First-principles data

Li1 Ru1 Y2 (space group Amm2, No. 38)
functional: r2SCAN+rVV10
formation energy per atom: -0.05 eV per atom

Mg1 Ni2 Sb2 Tb1 (space group R3m, No. 160)
functional: r2SCAN
formation energy per atom: -0.68 eV per atom

Se1 Si1 Ta1 (space group P4/nmm, No. 129)
functional: r2SCAN
formation energy per atom: -0.63 eV per atom

Br2 S2 Ta1 (space group P1̄, No. 2)
functional: r2SCAN+rVV10
formation energy per atom: -0.94 eV per atom

Li7Al3O8 (space group P-1)
functional: r2SCAN
formation energy per atom: -2.62 eV per atom

Ba1 Ca1 Si1 (space group Pnma, No. 62)
functional: PBE
formation energy per atom: -0.43 eV per atom

Ba5 O10 Ta2 (space group C2/m, No. 12)
functional: r2SCAN
formation energy per atom: -3.07 eV per atom

3R-CuInO₂
functional: r2SCAN+rVV10
formation energy per atom: -1.36 eV per atom

Li2 O3 Pt1 (space group C2/m, No. 12)
functional: r2SCAN
formation energy per atom: -1.50 eV per atom

Ni6 P1 Ru2 Th2 (space group Amm2, No. 38)
functional: r2SCAN
formation energy per atom: -0.53 eV per atom

In2 Te3 (space group Cc, No. 9)
functional: r2SCAN
formation energy per atom: -0.46 eV per atom
experiment: In2 Te3 (F-43m): formation enthalpy -47 kcal/mol (298 K)

Bi1 Co1 O3 (space group Pnma, No. 62)
functional: r2SCAN+U
formation energy per atom: -1.21 eV per atom

Cl1 Gd1 H1 (space group R3̄m, No. 166)
functional: r2SCAN+rVV10
formation energy per atom: -1.65 eV per atom

S3 Sn1 Th1 (space group Pnma, No. 62)
functional: r2SCAN+rVV10
formation energy per atom: -1.55 eV per atom

L21 ScPd₂Ga
functional: PBE
formation energy per atom: -0.86 eV per atom

AcNi2Al3 (space group Cmcm)
functional: PBE
formation energy per atom: -0.57 eV per atom